| crystal | functional | remark | result |
|---|---|---|---|
| a-(La₂O₃)₀.₉₀₅(SiO₂)₀.₀₉₅ | r2SCAN+rVV10 | a learned potential made the glass | dens. 6.090 g/cm³; E 76.6 GPa; average cation coordination number 6.17; average bond length d_avg 2.421 angstrom; formation energy per atom -3.64 eV atom⁻¹ |
| a-(SnO₂)₀.₅₅₁(In₂O₃)₀.₂₆₁(Ga₂O₃)₀.₁₈₈ | r²SCAN | a learned potential made the glass | zero-frequency dielectric constant 14.9 |
| a-Ge₁₆As₁₁Se₇₃ | r2SCAN with HSE06's shift | a learned potential made the glass | index of refraction at 1550 nm 2.596 |
| a-(SiO₂)₀.₈(BaO)₀.₂ | r2SCAN+rVV10 | a learned potential made the glass | dens. 3.007 g/cm³; E 55.8 GPa; average cation coordination number 4.56; average bond length d_avg 1.978 angstrom; formation energy per atom -3.05 eV atom⁻¹ |
| a-(Al₂O₃)₀.₅₂₁(Y₂O₃)₀.₁₃₂(SiO₂)₀.₂₃₁(HfO₂)₀.₁₁₆ | r2SCAN with HSE06's shift | a learned potential made the glass | computed optical band gap (Tauc) 6.09 eV; index of refraction at 633 nm 1.730 |
| amorphous Ta54Hf31Si9Zr6 oxide | r2SCAN with HSE06's shift | a learned potential made the glass | computed optical band gap (Tauc) 4.84 eV; index of refraction at 633 nm 2.051 |
| a-Al₀.₅₇Hf₀.₄₃O₁.₁₈₄N₀.₃₅₄ | r²SCAN | a learned potential made the glass | zero-frequency dielectric constant 13.9 |
| a-As₂₂Sb₁₂Te₃₄Se₃₂ | r2SCAN+rVV10 | a learned potential made the glass | dens. 5.146 g/cm³; E 18.0 GPa; average number of nearest neighbors per atom 2.44; average bond length d_avg 2.625 angstrom; formation energy per atom -0.00235 eV atom⁻¹ |
| a-(SiO₂)₀.₄₃(TeO₂)₀.₅₇ | r2SCAN with HSE06's shift | a learned potential made the glass | computed optical band gap (Tauc) 3.90 eV; index of refraction at 633 nm 1.899 |
| amorphous Sn45Ga30Si16In9 oxide | r2SCAN with HSE06's shift | a learned potential made the glass | computed optical band gap (Tauc) 2.90 eV; index of refraction at 633 nm 1.913 |
| a-(B₂O₃)₀.₄₉₃(BaO)₀.₅₀₇ | r2SCAN with HSE06's shift | a learned potential made the glass | computed optical band gap (Tauc) 6.13 eV; index of refraction at 633 nm 1.630 |
| a-(HfO₂)₀.₄₉(ZrO₂)₀.₃₄(TeO₂)₀.₁₇ | r2SCAN with HSE06's shift | a learned potential made the glass | computed optical band gap (Tauc) 4.27 eV; index of refraction at 633 nm 2.135 |